LaV3O9 [P21/m], (010)-oriented surface, O-terminated, with V beneath
functional: DFT (r2SCAN)
E − E_VBM of occupied surface states: 0.24 eV
half the trace of the surface stress tensor (tensile positive): 0.1 N/m

alpha-NaNH2, (101)-oriented surface, H-terminated, with Na beneath
functional: DFT (r2SCAN)
E − E_VBM of occupied surface states: 0.14 eV
half the trace of the surface stress tensor (tensile positive): 0.0 N/m

LaY3S6 [P21/m], (30-1)-oriented surface, S-terminated, with 2 S beneath
functional: DFT (r2SCAN)
E − E_VBM of occupied surface states: 0.49 eV
empty surface state depth below E_C: 0.21 eV
half the trace of the surface stress tensor (tensile positive): 1.0 N/m

MnSc2TeO8 [Cmmm], (021)-oriented surface, terminated by a half layer of TeO2, with O beneath
functional: r²SCAN+U
E − E_VBM of occupied surface states: 0.29 eV
empty surface state depth below E_C: 0.23 eV
half the trace of the surface stress tensor (tensile positive): -0.6 N/m

BaIrF6 [R-3], (11-20)-oriented surface, F-terminated, with F, F and BaIr beneath
functional: DFT (r2SCAN)
E − E_VBM of occupied surface states: 0.36 eV
half the trace of the surface stress tensor (tensile positive): 0.7 N/m

BaCa2Te3 [P-3m1], (10-10)-oriented surface, terminated by a half layer of BaTe, with CaTe beneath
functional: r²SCAN+rVV10
E − E_VBM of occupied surface states: 0.12 eV
half the trace of the surface stress tensor (tensile positive): 0.1 N/m

SrZn2F6 [C2/m], (010)-oriented surface, SrZn2F6-terminated, with SrZn2F6 beneath
functional: DFT (r2SCAN)
E − E_VBM of occupied surface states: 0.18 eV
half the trace of the surface stress tensor (tensile positive): 0.7 N/m

SrCaYRuO6 [Pc], (010)-oriented surface, O-terminated, with O and Ca beneath
functional: DFT (r2SCAN)
E − E_VBM of occupied surface states: 0.34 eV
half the trace of the surface stress tensor (tensile positive): 0.1 N/m

BaAlSiH [P3m1], (11-20)-oriented surface, BaAlSiH-terminated, with BaAlSiH beneath
functional: DFT (r2SCAN)
E − E_VBM of occupied surface states: 0.13 eV
half the trace of the surface stress tensor (tensile positive): 1.2 N/m

Rb2HgO2 [I4/mmm], (101)-oriented surface, Rb-terminated, with O beneath
functional: DFT (r2SCAN)
E − E_VBM of occupied surface states: 0.15 eV
half the trace of the surface stress tensor (tensile positive): 0.1 N/m

Ba4HfRu3O12 [R-3m], (10-11)-oriented surface, terminated by a half layer of Hf, with Ba beneath
functional: DFT (r2SCAN)
E − E_VBM of occupied surface states: 0.27 eV
half the trace of the surface stress tensor (tensile positive): 0.5 N/m

Sr2B2O5 [P21/c], (001)-oriented surface, O-terminated, with O and B beneath
functional: DFT (r2SCAN)
E − E_VBM of occupied surface states: 0.54 eV
half the trace of the surface stress tensor (tensile positive): -0.1 N/m

Sr3Al3Ge2SbO14 [P321], (10-10) surface, ending in O over Sr
functional: DFT (r2SCAN)
E − E_VBM of occupied surface states: 1.20 eV
half the trace of the surface stress tensor (tensile positive): -1.0 N/m

Ho2ZnS4 [Pnma], (110)-oriented surface, terminated by 2 S, with ZnS2 beneath
functional: DFT (r2SCAN)
remark: 4f levels left out
E − E_VBM of occupied surface states: 0.38 eV
half the trace of the surface stress tensor (tensile positive): 0.5 N/m

Y6WO12 [R-3], (0001)-oriented surface, terminated by 3 O, with 3 O and 3 Y beneath
functional: DFT (r2SCAN)
E − E_VBM of occupied surface states: 0.19 eV
half the trace of the surface stress tensor (tensile positive): 2.1 N/m

SrAl4O7 [Pmn21], (210) surface, ending in O over Al
functional: DFT (r2SCAN)
E − E_VBM of occupied surface states: 2.54 eV
half the trace of the surface stress tensor (tensile positive): -0.7 N/m

Cs2Bi2MnS5 [Pnma], (100)-oriented surface, Cs-terminated, with Cs and S beneath
functional: r²SCAN+rVV10
E − E_VBM of occupied surface states: 0.28 eV
empty surface state depth below E_C: 0.23 eV
half the trace of the surface stress tensor (tensile positive): -0.2 N/m

ordered Sc0.25Ga0.75N [Cm], (010)-oriented surface, ScGa3N4-terminated, with ScGa3N4 beneath
functional: DFT (r2SCAN)
E − E_VBM of occupied surface states: 0.20 eV
half the trace of the surface stress tensor (tensile positive): -0.1 N/m

bridgmanite (MgSiO3), (001)-oriented surface, terminated by 2 O, with O beneath
functional: DFT (r2SCAN)
E − E_VBM of occupied surface states: 0.50 eV
empty surface state depth below E_C: 1.06 eV
half the trace of the surface stress tensor (tensile positive): -5.9 N/m

AlVMoO7 [Pnma], (010)-oriented surface, terminated by 2 O, with AlVMoO3 beneath
functional: DFT (r2SCAN)
E − E_VBM of occupied surface states: 0.41 eV
half the trace of the surface stress tensor (tensile positive): 1.4 N/m

BiI3-type FeCl3, (10-14)-oriented surface, FeCl2-terminated, with Cl beneath
functional: r²SCAN+U+rVV10
E − E_VBM of occupied surface states: 0.25 eV
half the trace of the surface stress tensor (tensile positive): 0.0 N/m

Cd(OH)Cl [P63mc], (10-10)-oriented surface, terminated by a half layer of O2H2, with CdCl beneath
functional: r²SCAN+rVV10
E − E_VBM of occupied surface states: 0.50 eV
half the trace of the surface stress tensor (tensile positive): 0.5 N/m

LiBa2Cu3O6 [Fmmm], (111)-oriented surface, O-terminated, with LiCu2O3 beneath
functional: DFT (r2SCAN)
E − E_VBM of occupied surface states: 0.25 eV
half the trace of the surface stress tensor (tensile positive): 0.2 N/m

α-VO(SO4) [P4/n], (001) surface, ending in O over 4 O
functional: r²SCAN+U+rVV10
E − E_VBM of occupied surface states: 0.33 eV
half the trace of the surface stress tensor (tensile positive): 0.3 N/m